Mn4SnSe8 (F-43m, #216) by r2SCAN meta-GGA → D_calc 5.25 g/cm³, energy above the convex hull of competing phases 51 meV atom⁻¹, cohesive energy per atom 3.45 eV per atom, DOS at EF 0.41 per eV per atom
ZrRe2 (01-15) (R-3m, #166) by r2SCAN meta-GGA → surface energy γ 3.07 J/m^2
PtSnF6 (R-3, #148) by r2SCAN meta-GGA → largest local moment 1.37 μ_B, net magnetization 0.00 T, energy by which FM order is favored over the best competing order -8 meV per magnetic atom
Cs6Ta5SbSi6S30 (P1, #1) by HSEsol → magnetic moment 0.00 μ_B/atom
MgBe4Se2S3 (C2) by a search for surface states (r²SCAN+rVV10) (remark: may differ on a face or cut of like energy) → calculated band gap narrowing due to unoccupied surface states 0.17 eV, calculated extent of occupied surface states into the band gap 0.00 eV, calculated energy range of the band gap covered by surface states 0.17 eV
Sr5Cr2O7 (Immm, #71) by r2SCAN meta-GGA → atomic volume 15.2 Å³ per atom
Y3SiTe2 (C2/m) by r2SCAN meta-GGA → atomic volume 28.1 Å³ per atom
Ti3Ir2O10 (Pmma) by r2SCAN meta-GGA → D_calc 7.24 g/cm³, energy above the convex hull of competing phases 28 meV atom⁻¹, cohesive energy per atom 6.13 eV per atom, DOS at EF 0.20 per eV per atom